We ran transition-state theory on rev-vdW-DF2//r2SCAN+rVV10 (no better than guessing on published processes) on the initial uptake of tricarbonyl(1,3-cyclohexadiene)ruthenium with no inhibitor on (100)-oriented Cu2O carrying 5.6 OH/nm² in bridge sites (simulating copper's native oxide) relative to an amorphous SiO2 substrate carrying 4.1 OH/nm² (precursor partial pressure 10 Pa) (remark: this method missed its lab check on sticking probabilities; first steps on ideal surfaces, not a film's selectivity; one patch of a glass that a learned potential made; the limits are for a further step that takes 1 s or no time; the slab has a lower form; this approach missed its lab check on selectivity; uptake on SiO2 may be too low) and found that its lower limit of the base-10 logarithm of the rate of uptake on oxidised Cu relative to that on SiO2 at 150 °C is -9.3, its lower limit of the base-10 logarithm of the rate of uptake on oxidised Cu relative to that on SiO2 at 250 °C is -7.5, its lower limit of the base-10 logarithm of the rate of uptake on oxidised Cu relative to that on SiO2 at 350 °C is -6.3, its log10(r_ox-Cu/r_SiO2) upper bound (150 °C) is 0.0, its log10(r_ox-Cu/r_SiO2) upper bound (250 °C) is 1.9 and its log10(r_ox-Cu/r_SiO2) upper bound (350 °C) is 1.3.